BaCrCoP2 (barium chromium cobalt phosphide) (I-4m2); r2SCAN; mean Bader charge (Ba) 1.33 e; mean Bader charge (Cr) 0.91 e; mean Bader charge (Co) 0.18 e; mean Bader charge (P) -1.21 e
Ti5O2 (titanium oxide) (C2/c); r2SCAN; mean Bader charge (Ti) 0.60 e; mean Bader charge (O) -1.49 e
K4GaBr7 (C2); r²SCAN+rVV10; mean Bader charge (K) 0.85 e; mean Bader charge (Ga) 1.41 e; mean Bader charge (Br) -0.69 e
V3Ru3Si2 (vanadium ruthenium silicide) (R3m); r2SCAN; mean Bader charge (V) 0.92 e; mean Bader charge (Ru) -0.93 e; mean Bader charge (Si) 0.01 e
Zr4SiC2S (P-6m2); r2SCAN; mean Bader charge (Zr) 1.74 e; mean Bader charge (Si) -1.21 e; mean Bader charge (C) -2.18 e; mean Bader charge (S) -1.40 e
La2Mg3Ag9 intermetallic (C222); r2SCAN; mean Bader charge (La) 1.54 e; mean Bader charge (Mg) 1.49 e; mean Bader charge (Ag) -0.84 e
K2UNp2S6 (C2/m); r²SCAN+rVV10; mean Bader charge (K) 0.82 e; mean Bader charge (U) 2.11 e; mean Bader charge (Np) 1.89 e; mean Bader charge (S) -1.26 e
Y2Sc3Ga4 (P21/c); r2SCAN; mean Bader charge (Y) 1.59 e; mean Bader charge (Sc) 1.46 e; mean Bader charge (Ga) -1.89 e
Cs2KLaF6 (cesium potassium lanthanum fluoride) (P21/c); r2SCAN; mean Bader charge (Cs) 0.92 e; mean Bader charge (K) 0.89 e; mean Bader charge (La) 2.30 e; mean Bader charge (F) -0.84 e
Na2BaFeV2O8 (C2/m); r²SCAN+U; mean Bader charge (Na) 0.90 e; mean Bader charge (Ba) 1.64 e; mean Bader charge (Fe) 1.57 e; mean Bader charge (V) 2.24 e; mean Bader charge (O) -1.19 e
LiHgSeI (Pmma); r²SCAN+rVV10; mean Bader charge (Li) 0.89 e; mean Bader charge (Hg) 0.43 e; mean Bader charge (Se) -0.61 e; mean Bader charge (I) -0.71 e
C18H12Br5Fe2N6S6 (R3); r²SCAN+rVV10; mean Bader charge (Fe) 1.32 e; mean Bader charge (C) 0.20 e; mean Bader charge (N) -1.27 e; mean Bader charge (H) 0.17 e; mean Bader charge (S) 0.39 e; mean Bader charge (Br) -0.59 e
NbMoS4 (niobium molybdenum sulfide) (P-6m2); r²SCAN+rVV10; mean Bader charge (Nb) 1.69 e; mean Bader charge (Mo) 1.34 e; mean Bader charge (S) -0.76 e
Y2Rh2Si3 (Cmcm); r2SCAN; mean Bader charge (Y) 1.68 e; mean Bader charge (Rh) -0.95 e; mean Bader charge (Si) -0.49 e
Rb3ScCr2Se6 (rubidium scandium chromium selenide) (C2/m); r²SCAN+rVV10; mean Bader charge (Rb) 0.77 e; mean Bader charge (Sc) 1.82 e; mean Bader charge (Cr) 1.30 e; mean Bader charge (Se) -1.12 e
manganese(IV) selenite (P21/c); r²SCAN+U; mean Bader charge (Mn) 2.05 e; mean Bader charge (Se) 2.13 e; mean Bader charge (O) -1.05 e